Calculated properties

HSE gives Ni2FeGaN (P4/mmm) a computed band gap of 0.00 eV.
AM05 predicts that TaGe (P6_3/mmc) has a computed band gap of 0.00 eV.
HSE gives ordered W1.5Mo0.5CuAl5 (P4/mmm) (-1% equibiaxial strain in (001)) a computed band gap of 0.00 eV.
HSE predicts that C14H24N2NiO15P4 (C2/c) ((001) biaxial strain, ε∥ = +2%, ε⊥ = 0) has a computed band gap of 4.05 eV.
B1WC predicts that Mg5HgS4Se2 (P3m1) has a computed band gap of 2.22 eV.
HSE predicts that diindium monoxide (In2O) (Fd-3m) has a computed band gap of 0.98 eV.
r2SCAN+D4 predicts that C30H20 (P-1) has a computed band gap of 1.59 eV.
vdW-DF2 predicts that Ni13CoIr2 (P4/mmm) has a computed band gap of 0.00 eV.
LAK predicts that C15 ZrCo2 (Fd-3m) (+0.5% biaxial strain in the (001) plane) has a computed band gap of 0.00 eV.
TASK predicts that GaB2N2As (Fmm2) (on the lattice of AlB2N2As) has a computed band gap of 1.24 eV.
r²SCAN predicts that MgZn5O6 (C222) (-1.6% equibiaxial strain in (010)) has a computed band gap of 1.55 eV.
r2SCAN0 gives Zr2TiS3Se3 (R3) a computed band gap of 1.90 eV.
GW (G0W0 from HSE06) gives Mo3S4Se2 (Cm) a computed band gap of 1.47 eV.
AM05 gives ordered Sn0.75Ge0.25 (I-42d) (keeping the InSn3 lattice) a computed band gap of 0.00 eV.
PBEsol0 gives Sr2PtH4 (I4/mmm) a computed band gap of 2.08 eV.
GGA-PBEsol predicts that Au3Ag2Zn (Cmmm) (-0.5% uniaxial strain along [100]) has a computed band gap of 0.00 eV.
BEEF-vdW predicts that K2BaPtO4 (I-4m2) has a computed band gap of 0.00 eV.
PBE0-1/3 predicts that MgCd4SeTe4 (R3m) has a computed band gap of 2.51 eV.
r²SCAN gives 1T-HfTe2 (P-3m1) (-1.2% biaxial strain in the (0001) plane) a computed band gap of 0.00 eV.
evGW0@r2SCAN gives AgAuCdSiS4 (I-4) a computed band gap of 1.68 eV.
HSE gives Cu2CdSnS3Se (Cm) (Cm-ordered, unlike-pair fraction 67%) a computed band gap of 1.01 eV.
HSE predicts that PbMgSSe (Cm) has a computed band gap of 1.26 eV.
HSE06+D3 predicts that C5H10N10O2 (P-1) has a computed band gap of 4.71 eV.
LDA predicts that C16H10ZnN4O2 (P-1) has a computed band gap of 2.47 eV.
HSE gives double perovskite Ca2CoTeO6 (ferromagnetic) a computed band gap of 3.52 eV.
GW (G0W0 from HSE06) gives Zr2N2O (I4/mmm) (+3% biaxial strain in the (100) plane) a computed band gap of 3.30 eV.
r2SCAN+SOC gives Fe2NiPt (P4/mmm) a computed band gap of 0.00 eV.
HSE gives ordered Sn0.5Si4.5C (P3m1) a computed band gap of 0.00 eV.
HSE predicts that Ga3B3As4P2 (P3m1) has a computed band gap of 0.90 eV.
GW (G0W0 from HSE06) gives C18H14O2Se2 (P-1) (-1.5% equibiaxial strain in (010)) a computed band gap of 2.07 eV.
LDA gives Nb5Cr (P4/mmm) a computed band gap of 0.00 eV.
r²SCAN predicts that Zr3TiSe4 (Fdd2) (-1.6% biaxial strain in the (100) plane) has a computed band gap of 0.00 eV.